DFT results

[LAK on r²SCAN geometries] InGaZnO4 quenched into the amorphous state at 270 K ps⁻¹, Ga atom (bonded to 5 O; to 4 O without the defect; 3.25 Å from the defect) at an O vacancy (charge 0; the missing O was bonded to 1 Ga and 2 Zn; nearest metals Ga at 1.5 Å, Zn at 1.7 Å, Zn at 1.9 Å, Ga at 2.7 Å and Ga at 2.7 Å) (remark: such values missed their lab check; a learned potential made the glass; includes a lasting rearrangement of the glass): gallium-71 quadrupolar coupling C_Q = -17.3 MHz